Relaxed structures from a DFT study of S substituting for Si at the coincidence interface of Si-terminated NiSi2(111) with O-terminated α-quartz SiO2(0001)

They can include metastable forms and reference structures, such as a clean host or a free molecule. Learned potentials proposed many of the starting structures, and made any amorphous part.

A periodic cell (Ni37O48SSi93), relaxed in r2SCAN with the first 33 atoms held:
179
Lattice="9.52 3.2978 0 -7.616 6.5957 0 -0.1953 -0.3357 27.5296" pbc="T T T"
Si -4.753 6.442 22.61
Si -0.022 7.899 22.603
Si -1.244 3.285 22.786
Si 3.394 4.51 22.949
O 3.27 1.289 23.214
O 0.032 6.485 23.381
O -1.68 4.636 23.582
O -0.311 2.35 23.738
O 7.643 2.522 23.679
O -5.038 5.407 23.823
O 2.839 5.8 23.769
O 3.867 3.497 24.172
Si -0.934 5.776 24.534
Si 3.783 1.877 24.675
Si 0.15 2.378 25.323
Si 2.154 5.787 25.291
Si 0.15 8.963 25.319
Si -5.512 5.615 25.396
Si 5.957 5.669 25.535
Ni -1.815 7.686 25.906
Ni 2.075 1.288 26.141
Ni 4.016 4.518 26.146
Ni 0.282 4.607 26.116
Ni 2.062 7.893 26.2
Ni -1.741 1.216 26.251
Ni -3.65 4.499 26.314
Si 5.871 3.309 26.742
Si 0.188 0.184 26.756
Si 2.116 3.443 26.841
Si -1.652 3.479 26.819
Si -3.659 6.703 26.821
Si 3.953 6.721 26.774
Si 0.157 6.785 26.802
Si -1.573 8.149 0.721
Si 4.172 4.841 0.842
Si 0.396 4.909 0.844
Si -1.542 1.608 0.922
Si 2.272 1.615 0.856
Si 2.261 8.205 0.893
Si -3.405 4.929 0.961
Ni 6.074 3.751 1.627
Ni 4.183 7.064 1.628
Ni 0.364 0.518 1.683
Ni -1.502 3.806 1.709
Ni 2.274 3.805 1.715
Ni -3.456 7.119 1.709
Ni 0.339 7.111 1.666
Si 0.38 2.702 2.43
Si 4.17 2.703 2.419
Si -5.363 5.988 2.396
Si -1.541 6.017 2.418
Si 2.253 6.013 2.389
Si 6.089 5.977 2.378
Si 0.362 9.3 2.393
Si 6.05 3.812 3.943
Si 0.338 0.529 3.992
Si -1.549 3.832 4.001
Si 2.256 3.82 4
Si -3.472 7.118 3.996
Si 0.345 7.128 3.968
Si 4.151 7.111 3.955
Ni 4.157 2.723 4.749
Ni 7.953 2.732 4.722
Ni -5.387 6 4.74
Ni -1.558 6.035 4.747
Ni 2.247 6.039 4.724
Ni 6.052 6.016 4.707
Ni 0.347 2.726 4.762
Si -1.587 1.638 5.499
Si 2.248 1.596 5.509
Si -3.474 4.918 5.494
Si 0.363 4.946 5.507
Si 4.145 4.935 5.477
Si -1.559 8.231 5.514
Si 2.229 8.22 5.525
Si 0.318 2.743 7.075
Si 4.121 2.702 7.068
Si 7.909 2.76 7.057
Si -1.552 6.066 7.074
Si 2.314 6.099 7.135
Si 5.935 6.095 7.128
Si -5.411 5.916 7.171
Ni 4.12 4.85 7.733
Ni 2.217 1.61 7.787
Ni -1.62 1.666 7.778
Ni -3.418 4.988 7.753
Ni 0.366 4.965 7.777
Ni -1.58 8.256 7.819
Ni 2.115 8.266 7.805
Si 0.293 0.54 8.536
Si 2.222 3.837 8.549
Si -1.574 3.876 8.517
Si 6.005 3.845 8.584
Si -3.466 7.129 8.581
Si 0.294 7.151 8.644
Ni 4.127 7.16 8.868
Si 4.098 5.149 10.037
Si -1.604 1.608 10.09
Si 2.226 1.673 10.116
Si 0.259 5.013 10.123
Si -3.637 4.854 10.155
Si 2.369 8.151 10.187
Si -1.643 8.289 10.229
Ni -1.608 3.799 10.725
Ni 0.354 0.544 10.77
Ni 2.2 3.918 10.79
Ni 5.918 3.961 10.833
Ni -3.559 7.115 10.806
Ni 0.294 7.278 10.892
Si 0.348 2.765 11.479
Ni 4.089 7.141 11.495
Si 4.048 2.663 11.562
Si 7.883 2.963 11.634
Si -5.415 6.108 11.65
Si -3.403 2.784 11.716
Si 2.086 5.968 11.749
Ni 3.996 4.847 12.484
Si -1.355 3.183 13.015
S 0.471 6.687 13.052
Si 8.108 4.108 13.736
Si 4.111 6.699 13.75
Si 3.625 3.113 13.87
Si -0.782 5.21 14.067
O -0.123 0.144 14.504
O 2.131 3.01 14.57
O -1.965 6.201 14.551
O 3.039 7.631 14.575
O 4.545 2.055 14.719
O 6.867 4.236 14.815
O 5.379 6.57 14.797
O 0.256 4.867 15.261
Si 2.216 8.755 15.41
Si -2.642 7.313 15.528
Si 6.19 5.456 15.664
Si 1.373 3.809 15.765
O 0.858 8.137 16.023
O -3.915 6.57 16.167
O -2.13 2.99 16.368
O 2.489 4.681 16.54
O -6.405 5.965 16.644
O 0.531 2.781 16.704
O 5.162 4.742 16.682
O -1.636 7.757 16.701
Si -4.959 6.167 17.32
Si -0.171 8.124 17.263
Si -0.906 3.094 17.427
Si 3.782 4.595 17.509
O 7.377 2.943 18.044
O -0.83 4.58 18.036
O -4.511 4.791 18.067
O 3.733 3.153 18.218
O 0.3 6.977 18.292
O 2.541 0.765 18.386
O -1.193 2.045 18.595
O 3.701 5.802 18.559
Si -0.327 5.713 19.071
Si 3.042 2.062 19.191
Si 7.832 3.951 19.225
Si 4.363 7.124 19.206
O 1.736 2.684 19.908
O -1.644 6.188 19.871
O 3.186 7.926 19.936
O -0.424 0.064 20.008
O 0.871 5.166 20.015
O 4.196 1.612 20.217
O 6.588 4.24 20.23
O -4.022 3.343 20.251
Si 1.112 3.815 20.882
Si -2.481 7.092 20.905
Si 2.347 8.923 20.87
Si 5.912 5.375 21.177
O -0.363 3.468 21.439
O -3.466 6.059 21.693
O -6.121 6.491 21.745
O 1.301 8.017 21.698
O -1.419 7.94 21.79
O 4.6 4.797 21.928
O 2.141 3.966 22.105
O -2.593 2.537 22.335

A periodic cell (Ni37O48SSi93), relaxed in r2SCAN with the first 33 atoms held:
179
Lattice="9.52 3.2978 0 -7.616 6.5957 0 -0.1953 -0.3357 27.5296" pbc="T T T"
Si -4.753 6.442 22.61
Si -0.022 7.899 22.603
Si -1.244 3.285 22.786
Si 3.394 4.51 22.949
O 3.27 1.289 23.214
O 0.032 6.485 23.381
O -1.68 4.636 23.582
O -0.311 2.35 23.738
O 7.643 2.522 23.679
O -5.038 5.407 23.823
O 2.839 5.8 23.769
O 3.867 3.497 24.172
Si -0.934 5.776 24.534
Si 3.783 1.877 24.675
Si 0.15 2.378 25.323
Si 2.154 5.787 25.291
Si 0.15 8.963 25.319
Si -5.512 5.615 25.396
Si 5.957 5.669 25.535
Ni -1.815 7.686 25.906
Ni 2.075 1.288 26.141
Ni 4.016 4.518 26.146
Ni 0.282 4.607 26.116
Ni 2.062 7.893 26.2
Ni -1.741 1.216 26.251
Ni -3.65 4.499 26.314
Si 5.871 3.309 26.742
Si 0.188 0.184 26.756
Si 2.116 3.443 26.841
Si -1.652 3.479 26.819
Si -3.659 6.703 26.821
Si 3.953 6.721 26.774
Si 0.157 6.785 26.802
Si -1.556 8.118 0.726
Si 4.185 4.804 0.844
Si 0.413 4.867 0.848
Si -1.523 1.562 0.925
Si 2.287 1.573 0.86
Si 2.277 8.165 0.895
Si -3.386 4.883 0.964
Ni 6.091 3.712 1.635
Ni 4.2 7.018 1.635
Ni 0.384 0.471 1.701
Ni -1.483 3.756 1.717
Ni 2.293 3.756 1.724
Ni -3.43 7.072 1.714
Ni 0.359 7.065 1.678
Si 0.4 2.652 2.446
Si 4.192 2.653 2.431
Si -5.336 5.938 2.399
Si 6.108 5.93 2.395
Si -1.518 5.963 2.43
Si 2.274 5.96 2.402
Si 0.378 9.25 2.404
Si 0.37 0.445 4.011
Si -1.515 3.748 4.014
Si 2.287 3.735 4.014
Si 6.077 3.739 3.956
Si -3.432 7.034 4.005
Si 0.374 7.047 3.983
Si 4.178 7.025 3.963
Ni -5.34 5.908 4.74
Ni 2.275 5.944 4.743
Ni 6.081 5.94 4.731
Ni 0.356 9.246 4.738
Ni 0.381 2.64 4.785
Ni 4.193 2.636 4.766
Ni -1.521 5.94 4.766
Si 2.287 1.498 5.515
Si -1.555 1.553 5.524
Si -3.433 4.832 5.532
Si 4.18 4.845 5.497
Si 0.398 4.852 5.548
Si -1.526 8.13 5.544
Si 2.264 8.131 5.508
Si 0.372 2.62 7.105
Si 4.18 2.572 7.093
Si -1.49 5.941 7.104
Si 0.334 9.246 7.078
Si -5.347 5.794 7.173
Si 2.361 5.98 7.167
Si 5.985 5.984 7.156
Ni 4.177 4.724 7.744
Ni -1.576 1.548 7.805
Ni 2.268 1.461 7.78
Ni 0.412 4.832 7.844
Ni -3.351 4.879 7.81
Ni 2.173 8.162 7.767
Ni -1.525 8.111 7.859
Si 0.352 0.423 8.554
Si -1.524 3.73 8.572
Si 2.309 3.673 8.583
Si 6.053 3.712 8.615
Si -3.422 7.02 8.657
Si 0.371 7.042 8.656
Ni 4.162 7.001 8.853
Si -1.523 1.459 10.142
Si 2.344 1.512 10.133
Si 4.158 4.979 10.073
Si 2.438 8.023 10.128
Si -3.566 4.702 10.179
Si 0.378 4.833 10.185
Si -1.504 8.16 10.302
Ni 0.399 0.384 10.778
Ni -1.534 3.671 10.805
Ni 2.263 3.739 10.818
Ni 6.035 3.796 10.848
Ni -3.373 6.938 10.897
Ni 0.483 7.07 10.917
Ni 4.244 7.08 11.465
Si 0.44 2.573 11.574
Si -1.403 5.907 11.618
Si 7.959 2.739 11.733
Si 2.221 5.867 11.695
Si -5.421 6.021 11.732
Si 6.177 5.86 11.791
Ni 4.062 4.738 12.419
S -4.144 7.174 13.026
Si -1.342 3.026 13.1
Si 3.684 2.861 13.734
Si 4.037 6.603 13.699
Si 8.073 4.013 13.796
Si -0.912 5.26 13.873
O -0.136 0.077 14.539
O 0.597 5.051 14.502
O 2.901 7.523 14.452
O 2.285 2.969 14.603
O 4.775 2.168 14.786
O 5.27 6.507 14.782
O 6.882 4.237 14.915
O -1.645 6.293 14.867
Si 2.229 8.668 15.393
Si 1.39 3.992 15.47
Si 6.102 5.44 15.697
Si -2.496 7.429 15.655
O 0.898 8.088 16.099
O -3.785 6.656 16.229
O 0.317 3.1 16.311
O 2.375 4.836 16.449
O -2.326 3.061 16.462
O -6.261 5.852 16.521
O 5.051 4.713 16.672
O -1.61 7.941 16.901
Si -0.962 3.263 17.306
Si -4.894 6.199 17.291
Si -0.097 8.223 17.366
Si 3.641 4.685 17.461
O -0.845 4.753 17.912
O 7.573 3.094 18.037
O -4.45 4.874 18.127
O 3.532 3.274 18.226
O 2.448 0.829 18.298
O 0.326 7.099 18.444
O -0.982 2.187 18.506
O 3.634 5.93 18.479
Si -0.297 5.748 19.066
Si 3.009 2.066 19.16
Si 7.915 4.161 19.199
Si 4.276 7.229 19.189
O 3.061 8.092 19.79
O 0.905 5.07 19.919
O -1.589 6.123 19.95
O 1.746 2.573 20.023
O 4.256 1.573 20.064
O 6.58 4.498 20.068
O -0.481 0.269 20.171
O -4.231 3.454 20.357
Si 1.115 3.78 20.881
Si -2.466 7.095 20.881
Si 2.294 9.009 20.863
Si 5.86 5.466 21.159
O -0.366 3.483 21.445
O -3.475 6.092 21.677
O 1.283 8.036 21.67
O -6.124 6.477 21.763
O -1.429 7.959 21.791
O 4.618 4.759 21.932
O 2.128 3.998 22.11
O -2.613 2.579 22.313

A periodic cell (Ni37O48SSi93), relaxed in r2SCAN with the first 33 atoms held:
179
Lattice="9.52 3.2978 0 -7.616 6.5957 0 -0.1953 -0.3357 27.5296" pbc="T T T"
Si -4.753 6.442 22.61
Si -0.022 7.899 22.603
Si -1.244 3.285 22.786
Si 3.394 4.51 22.949
O 3.27 1.289 23.214
O 0.032 6.485 23.381
O -1.68 4.636 23.582
O -0.311 2.35 23.738
O 7.643 2.522 23.679
O -5.038 5.407 23.823
O 2.839 5.8 23.769
O 3.867 3.497 24.172
Si -0.934 5.776 24.534
Si 3.783 1.877 24.675
Si 0.15 2.378 25.323
Si 2.154 5.787 25.291
Si 0.15 8.963 25.319
Si -5.512 5.615 25.396
Si 5.957 5.669 25.535
Ni -1.815 7.686 25.906
Ni 2.075 1.288 26.141
Ni 4.016 4.518 26.146
Ni 0.282 4.607 26.116
Ni 2.062 7.893 26.2
Ni -1.741 1.216 26.251
Ni -3.65 4.499 26.314
Si 5.871 3.309 26.742
Si 0.188 0.184 26.756
Si 2.116 3.443 26.841
Si -1.652 3.479 26.819
Si -3.659 6.703 26.821
Si 3.953 6.721 26.774
Si 0.157 6.785 26.802
Si -1.547 8.13 0.721
Si 4.195 4.815 0.845
Si 0.422 4.882 0.849
Si -1.513 1.58 0.926
Si 2.294 1.587 0.859
Si 2.289 8.179 0.895
Si -3.373 4.901 0.964
Ni 6.103 3.725 1.637
Ni 4.215 7.033 1.637
Ni 0.39 0.486 1.702
Ni -1.471 3.776 1.722
Ni 2.302 3.769 1.73
Ni -3.419 7.093 1.709
Ni 0.37 7.084 1.676
Si 4.204 2.67 2.438
Si 6.123 5.943 2.399
Si -5.324 5.958 2.396
Si -1.507 5.987 2.433
Si 2.284 5.979 2.397
Si 0.388 9.267 2.415
Si 0.409 2.668 2.453
Si 0.379 0.473 4.009
Si -1.494 3.779 4.017
Si 2.304 3.759 4.018
Si 6.095 3.761 3.958
Si -3.413 7.068 3.997
Si 0.393 7.076 3.978
Si 4.204 7.051 3.963
Ni -5.324 5.944 4.732
Ni 2.295 5.974 4.739
Ni 6.112 5.958 4.739
Ni 0.396 2.666 4.795
Ni 4.212 2.663 4.782
Ni -1.502 5.982 4.769
Ni 0.368 9.271 4.758
Si 2.305 1.529 5.522
Si -3.414 4.861 5.508
Si 0.416 4.884 5.542
Si 4.199 4.877 5.497
Si 2.288 8.165 5.501
Si -1.53 1.575 5.551
Si -1.512 8.161 5.571
Si 4.206 2.615 7.107
Si 0.4 2.653 7.113
Si -5.32 5.84 7.149
Si -1.467 5.987 7.103
Si 2.389 6.016 7.15
Si 6.032 6.001 7.149
Si 0.349 9.27 7.098
Ni 2.3 1.51 7.797
Ni -1.517 1.562 7.85
Ni 4.204 4.772 7.754
Ni -3.322 4.901 7.77
Ni 0.434 4.877 7.832
Ni 2.205 8.196 7.756
Ni -1.52 8.147 7.92
Si 0.406 0.43 8.611
Si 2.316 3.737 8.554
Si -1.495 3.767 8.553
Si 6.085 3.769 8.612
Si 0.415 7.078 8.647
Si -3.426 7.021 8.653
Ni 4.192 7.087 8.848
Si 2.337 1.598 10.126
Si -3.52 4.729 10.126
Si 4.181 5.123 10.069
Si 2.453 8.103 10.12
Si -1.477 1.477 10.188
Si 0.373 4.914 10.182
Si -1.537 8.192 10.325
Ni -1.509 3.709 10.784
Ni 2.298 3.845 10.793
Ni 0.509 0.432 10.865
Ni 5.999 3.848 10.861
Ni -3.455 6.955 10.923
Ni 0.444 7.155 10.916
Ni 4.238 7.221 11.47
Si 4.116 2.592 11.602
Si 0.443 2.674 11.572
Si -1.441 5.951 11.64
Si 7.979 2.793 11.736
Si 2.211 5.977 11.688
Si 6.163 5.971 11.761
S -5.305 6.102 12.067
Ni 4.061 4.847 12.45
Si -1.354 3.04 13.091
Si 4.046 6.649 13.729
Si 3.725 3.072 13.846
Si 8.062 4.04 13.793
Si -0.959 5.243 13.864
O 2.884 7.543 14.466
O -0.164 0.111 14.571
O 2.248 3.026 14.56
O 0.524 5.092 14.571
O 4.653 2.054 14.733
O -1.82 6.21 14.824
O 5.279 6.577 14.81
O 6.828 4.243 14.875
Si 2.172 8.675 15.396
Si 1.337 4.006 15.481
Si -2.603 7.36 15.642
Si 6.072 5.446 15.682
O 0.808 8.082 16.033
O -3.918 6.631 16.203
O 0.295 3.065 16.303
O -2.348 3.019 16.482
O 2.326 4.825 16.477
O 4.992 4.689 16.608
O -6.375 5.822 16.593
O -1.683 7.876 16.861
Si -0.977 3.213 17.313
Si -4.975 6.155 17.311
Si -0.167 8.185 17.319
Si 3.614 4.642 17.453
O -0.863 4.695 17.934
O 7.491 3.046 18.017
O -4.49 4.816 18.097
O 3.518 3.203 18.167
O 2.424 0.767 18.352
O 0.295 7.058 18.378
O -0.992 2.118 18.491
O 3.648 5.849 18.511
Si -0.315 5.728 19.056
Si 2.994 2.038 19.159
Si 7.902 4.092 19.181
Si 4.289 7.167 19.193
O 3.085 8.01 19.832
O 0.895 5.082 19.921
O -1.603 6.13 19.931
O 1.738 2.589 20.005
O -0.459 0.188 20.099
O 4.247 1.578 20.071
O 6.6 4.432 20.097
O -4.171 3.412 20.323
Si 1.112 3.788 20.878
Si -2.469 7.097 20.88
Si 2.311 8.97 20.859
Si 5.881 5.43 21.162
O -0.368 3.485 21.442
O -3.474 6.09 21.676
O -6.119 6.471 21.748
O 1.288 8.026 21.68
O -1.425 7.957 21.782
O 4.618 4.757 21.929
O 2.131 4 22.102
O -2.604 2.562 22.317

A periodic cell (Ni37O48SSi93), relaxed in r2SCAN with the first 33 atoms held:
179
Lattice="9.52 3.2978 0 -7.616 6.5957 0 -0.1953 -0.3357 27.5296" pbc="T T T"
Si -4.753 6.442 22.61
Si -0.022 7.899 22.603
Si -1.244 3.285 22.786
Si 3.394 4.51 22.949
O 3.27 1.289 23.214
O 0.032 6.485 23.381
O -1.68 4.636 23.582
O -0.311 2.35 23.738
O 7.643 2.522 23.679
O -5.038 5.407 23.823
O 2.839 5.8 23.769
O 3.867 3.497 24.172
Si -0.934 5.776 24.534
Si 3.783 1.877 24.675
Si 0.15 2.378 25.323
Si 2.154 5.787 25.291
Si 0.15 8.963 25.319
Si -5.512 5.615 25.396
Si 5.957 5.669 25.535
Ni -1.815 7.686 25.906
Ni 2.075 1.288 26.141
Ni 4.016 4.518 26.146
Ni 0.282 4.607 26.116
Ni 2.062 7.893 26.2
Ni -1.741 1.216 26.251
Ni -3.65 4.499 26.314
Si 5.871 3.309 26.742
Si 0.188 0.184 26.756
Si 2.116 3.443 26.841
Si -1.652 3.479 26.819
Si -3.659 6.703 26.821
Si 3.953 6.721 26.774
Si 0.157 6.785 26.802
Si -1.546 8.118 0.726
Si 4.193 4.804 0.844
Si 0.419 4.867 0.847
Si -1.521 1.56 0.926
Si 2.296 1.576 0.859
Si 2.286 8.162 0.894
Si -3.375 4.884 0.963
Ni 6.093 3.709 1.644
Ni 4.21 7.021 1.633
Ni 0.391 0.469 1.688
Ni -1.473 3.755 1.715
Ni 2.301 3.759 1.72
Ni -3.421 7.075 1.705
Ni 0.373 7.063 1.677
Si 0.412 2.65 2.441
Si 4.192 2.651 2.438
Si -5.326 5.942 2.394
Si 6.116 5.931 2.395
Si -1.509 5.966 2.424
Si 2.288 5.96 2.404
Si 0.388 9.25 2.397
Si 0.387 0.445 3.996
Si -1.5 3.745 4.01
Si 2.301 3.737 4.01
Si 6.08 3.736 3.964
Si -3.413 7.038 3.994
Si 0.398 7.044 3.979
Si 4.198 7.032 3.962
Ni -5.317 5.923 4.73
Ni 6.093 5.941 4.729
Ni 0.374 9.246 4.727
Ni 0.403 2.633 4.775
Ni 4.186 2.627 4.782
Ni -1.501 5.943 4.753
Ni 2.305 5.945 4.752
Si -1.538 1.553 5.503
Si -3.416 4.835 5.521
Si 0.42 4.848 5.525
Si 4.204 4.839 5.519
Si -1.513 8.135 5.521
Si 2.292 8.141 5.494
Si 2.289 1.49 5.555
Si 0.398 2.613 7.092
Si 4.172 2.556 7.102
Si -1.468 5.945 7.077
Si 6.006 5.98 7.148
Si 0.365 9.245 7.058
Si -5.312 5.802 7.16
Si 2.416 5.968 7.167
Ni 2.222 8.166 7.747
Ni -1.541 1.56 7.773
Ni 4.227 4.691 7.793
Ni 0.44 4.83 7.808
Ni -3.32 4.878 7.805
Ni -1.512 8.122 7.825
Ni 2.257 1.452 7.865
Si -1.489 3.736 8.536
Si 0.325 0.385 8.635
Si 2.308 3.686 8.562
Si 6.128 3.706 8.639
Si -3.401 7.015 8.621
Si 0.412 7.046 8.583
Ni 4.189 7.001 8.837
Si -1.532 1.543 10.076
Si 0.388 4.822 10.142
Si 4.183 4.973 10.086
Si 2.456 8.022 10.104
Si 2.279 1.478 10.207
Si -3.567 4.715 10.161
Si -1.531 8.108 10.201
Ni -1.525 3.715 10.783
Ni 2.292 3.726 10.805
Ni 0.458 7.008 10.806
Ni 0.326 0.396 10.921
Ni 6.098 3.766 10.936
Ni -3.439 6.94 10.885
Ni 4.231 7.047 11.428
Si 4.144 2.538 11.599
Si 0.409 2.643 11.559
Si -1.432 5.96 11.604
Si 2.189 5.872 11.673
Si 6.187 5.936 11.745
Si -5.341 5.962 11.694
S 7.911 2.967 12.198
Ni 4.076 4.79 12.469
Si -1.349 3.118 13.108
Si 4.034 6.706 13.676
Si -0.922 5.313 13.841
Si 3.725 3.096 13.882
Si 8.145 4.229 13.936
O 2.874 7.604 14.435
O 2.241 3.036 14.589
O 0.552 5.135 14.559
O -0.104 0.214 14.658
O 4.642 2.07 14.762
O -1.79 6.258 14.813
O 5.267 6.625 14.768
O 6.855 4.321 14.944
Si 2.186 8.711 15.411
Si 1.323 4.032 15.485
Si 6.044 5.53 15.695
Si -2.59 7.374 15.656
O 0.808 8.131 16.026
O -3.894 6.614 16.204
O 0.242 3.102 16.272
O -2.401 3.118 16.513
O 2.29 4.839 16.511
O 4.955 4.758 16.594
O -6.349 5.794 16.619
O -1.675 7.889 16.878
Si -1.005 3.262 17.314
Si -4.951 6.161 17.325
Si -0.157 8.212 17.323
Si 3.596 4.678 17.466
O -0.846 4.733 17.944
O 7.492 3.071 18.021
O -4.463 4.838 18.134
O 3.539 3.234 18.175
O 2.444 0.798 18.335
O 0.319 7.086 18.378
O -1.008 2.147 18.474
O 3.635 5.882 18.526
Si -0.303 5.765 19.065
Si 2.999 2.067 19.157
Si 7.897 4.124 19.18
Si 4.284 7.194 19.212
O 3.077 8.051 19.823
O 0.894 5.116 19.944
O -1.601 6.171 19.922
O 1.73 2.618 19.982
O -0.465 0.227 20.107
O 4.237 1.604 20.086
O 6.589 4.462 20.086
O -4.194 3.432 20.354
Si 1.108 3.804 20.879
Si -2.476 7.116 20.884
Si 2.301 8.998 20.86
Si 5.873 5.442 21.169
O -0.371 3.489 21.439
O -3.478 6.096 21.667
O 1.278 8.041 21.667
O -6.126 6.483 21.757
O -1.432 7.966 21.795
O 4.618 4.753 21.93
O 2.131 3.997 22.102
O -2.605 2.561 22.32

A periodic cell (Ni37O48SSi93), relaxed in r2SCAN with the first 33 atoms held:
179
Lattice="9.52 3.2978 0 -7.616 6.5957 0 -0.1953 -0.3357 27.5296" pbc="T T T"
Si -4.753 6.442 22.61
Si -0.022 7.899 22.603
Si -1.244 3.285 22.786
Si 3.394 4.51 22.949
O 3.27 1.289 23.214
O 0.032 6.485 23.381
O -1.68 4.636 23.582
O -0.311 2.35 23.738
O 7.643 2.522 23.679
O -5.038 5.407 23.823
O 2.839 5.8 23.769
O 3.867 3.497 24.172
Si -0.934 5.776 24.534
Si 3.783 1.877 24.675
Si 0.15 2.378 25.323
Si 2.154 5.787 25.291
Si 0.15 8.963 25.319
Si -5.512 5.615 25.396
Si 5.957 5.669 25.535
Ni -1.815 7.686 25.906
Ni 2.075 1.288 26.141
Ni 4.016 4.518 26.146
Ni 0.282 4.607 26.116
Ni 2.062 7.893 26.2
Ni -1.741 1.216 26.251
Ni -3.65 4.499 26.314
Si 5.871 3.309 26.742
Si 0.188 0.184 26.756
Si 2.116 3.443 26.841
Si -1.652 3.479 26.819
Si -3.659 6.703 26.821
Si 3.953 6.721 26.774
Si 0.157 6.785 26.802
Si -1.546 8.116 0.724
Si 4.196 4.801 0.841
Si 0.421 4.864 0.847
Si -1.514 1.556 0.924
Si 2.298 1.572 0.856
Si 2.29 8.158 0.894
Si -3.373 4.879 0.962
Ni 6.099 3.707 1.634
Ni 4.215 7.014 1.633
Ni 0.398 0.465 1.689
Ni -1.471 3.749 1.716
Ni 2.304 3.753 1.716
Ni -3.419 7.07 1.704
Ni 0.373 7.06 1.673
Si 0.416 2.645 2.436
Si 4.2 2.649 2.427
Si -5.322 5.935 2.392
Si 6.122 5.924 2.394
Si -1.506 5.96 2.418
Si 2.29 5.955 2.395
Si 0.392 9.247 2.391
Si 0.395 0.437 3.997
Si -1.494 3.737 4.011
Si 2.306 3.731 4.004
Si 6.093 3.733 3.954
Si -3.411 7.033 3.993
Si 0.397 7.042 3.976
Si 4.203 7.023 3.961
Ni -5.311 5.91 4.727
Ni -1.501 5.937 4.745
Ni 2.301 5.94 4.736
Ni 6.101 5.931 4.731
Ni 0.379 9.243 4.717
Ni 0.408 2.626 4.768
Ni 4.205 2.632 4.76
Si -1.528 1.546 5.512
Si 2.307 1.489 5.529
Si -3.408 4.825 5.52
Si 0.419 4.84 5.516
Si 4.202 4.838 5.504
Si -1.506 8.129 5.515
Si 2.293 8.134 5.484
Si 0.412 2.6 7.09
Si 4.195 2.574 7.084
Si -1.456 5.931 7.077
Si 0.372 9.24 7.056
Si -5.299 5.792 7.165
Si 2.404 5.974 7.151
Si 6.022 5.972 7.156
Ni 2.225 8.168 7.73
Ni -1.523 1.54 7.789
Ni 2.299 1.458 7.815
Ni 4.211 4.717 7.762
Ni 0.448 4.815 7.791
Ni -3.303 4.867 7.8
Ni -1.497 8.115 7.813
Si 0.377 0.387 8.594
Si -1.463 3.729 8.554
Si 2.32 3.69 8.571
Si 6.092 3.72 8.598
Si -3.386 7.005 8.63
Si 0.432 7.014 8.579
Ni 4.193 7.024 8.825
Si -1.508 1.448 10.107
Si 4.088 5.003 10.104
Si 2.44 8.007 10.105
Si 2.31 1.465 10.164
Si -3.573 4.671 10.166
Si 0.398 4.792 10.172
Si -1.51 8.093 10.178
Ni 0.405 0.378 10.845
Ni -1.566 3.638 10.774
Ni 2.287 3.669 10.794
Ni 6.078 3.692 10.847
Ni 0.444 6.996 10.781
Ni -3.417 6.93 10.907
Ni 4.217 6.963 11.414
Si 4.158 2.55 11.521
Si 0.423 2.596 11.578
Si -1.442 5.881 11.572
Si -5.357 5.896 11.668
Si 6.229 5.805 11.761
Si 7.976 2.913 11.956
Ni 4.25 4.668 12.437
S 0.448 7.59 12.899
Si -1.313 3.102 13.115
Si 4.021 6.654 13.656
Si -0.914 5.325 13.836
Si 8.161 4.177 13.92
Si 3.782 3.205 13.992
O 2.981 7.565 14.549
O 4.632 1.984 14.645
O 0.525 5.113 14.612
O -0.075 0.176 14.662
O 2.311 3.108 14.696
O 5.324 6.564 14.676
O -1.894 6.13 14.829
O 6.904 4.29 14.985
Si 2.207 8.688 15.439
Si 1.295 4.043 15.559
Si -2.619 7.329 15.617
Si 6.046 5.498 15.669
O 0.828 8.106 16.048
O -3.949 6.657 16.211
O 0.214 3.07 16.294
O 4.88 4.731 16.492
O -2.45 3.088 16.553
O 2.212 4.857 16.624
O -6.38 5.803 16.685
O -1.683 7.884 16.804
Si -1.039 3.234 17.33
Si -0.179 8.2 17.303
Si -4.97 6.179 17.351
Si 3.589 4.678 17.471
O 7.444 3.054 18.018
O -0.871 4.705 17.961
O 3.567 3.233 18.183
O -4.441 4.867 18.156
O 2.435 0.809 18.369
O 0.272 7.077 18.372
O -1.027 2.122 18.491
O 3.716 5.876 18.525
Si -0.327 5.754 19.065
Si 3.004 2.08 19.171
Si 7.886 4.089 19.18
Si 4.331 7.195 19.223
O -1.622 6.161 19.926
O 3.104 8.009 19.856
O 1.733 2.643 19.983
O 0.881 5.131 19.951
O -0.456 0.18 20.075
O 4.235 1.613 20.108
O 6.598 4.423 20.116
O -4.139 3.429 20.357
Si 1.103 3.819 20.882
Si -2.48 7.115 20.889
Si 2.312 8.977 20.86
Si 5.888 5.428 21.177
O -0.375 3.492 21.439
O -3.477 6.093 21.674
O 1.284 8.035 21.677
O -6.126 6.484 21.756
O -1.43 7.962 21.797
O 4.615 4.759 21.929
O 2.124 4.004 22.11
O -2.6 2.544 22.34
